Crystal; Symmetry; Method; Optical absorption per unit volume of a small spherical particle in water between 400 and 700 nm [μm²/μm³]; Optical absorption per unit volume of a small spherical particle in water between 700 and 1350 nm [μm²/μm³]
Au3GeSb2; I4/mmm; r²SCAN; 7.6; 1.7
WCo₅; P6̄2m; r²SCAN; 8.7; 3.7
NiCuSn₄; P4/mmm; r²SCAN; 12; 3.3
MgRhCu₂; I4̄m2; r²SCAN; 17; 6.0
HoB₂C₂; P4/mbm; r²SCAN; 25; 15
MgMnCu₄Ga₂; P4/mmm; r²SCAN; 15; 6.3
ScPt₂In₇; I4/mmm; r²SCAN; 14; 4.5
Cu₄Au₄Ge; I4/mmm; r²SCAN; 22; 2.3
MgIn₂Sn; P4/mmm; r²SCAN; 5.1; 1.3
Ca₂In₃Sn₃; Pmmm; r²SCAN; 11; 2.2
Y2NiRh; Amm2; r²SCAN; 15; 4.3
RuPtAl₂; Fm3̄m; r²SCAN; 18; 6.7